r²SCAN+rVV10//rev-vdW-DF2 gives H2O adsorbed on Ru(0001) precovered with 2.5 acac per nm² (1.59 nm² cell, acac: acetylacetonate) (remark: the same calculation in rev-vdW-DF2 missed its lab check on clean surfaces; the clean surface's cell may differ in width) a ΔΔE_ads vs. clean surface (positive = weaker binding) of -0.81 eV.